optB88-vdW//rev-vdW-DF2 gives the (101) surface of orthorhombic IrSi in Pnma (outer planes as cut: Ir2/Ir2/Si/Si at depths of 0.0/1.7/1.9/2.5 Å, axes: 5.6 × 3.3 × 6.3 Å) (remark: not checked against measurements) a surface energy (at mid-range chemical potentials) of 3.98 J/m². r2SCAN on r2SCAN+rVV10 geometries gives a freestanding (101)-oriented monoclinic ZrO2 (P21/c) thin film with a thickness of 5 cation layers (before adsorption) (remark: not checked against measurements) a surface energy (mean of both faces) of 1.68 J/m², an energy relative to the bulk monoclinic (P21/c) phase of 871.3 meV per cation and a magnitude of the difference between its faces' vacuum levels of 0.00 eV.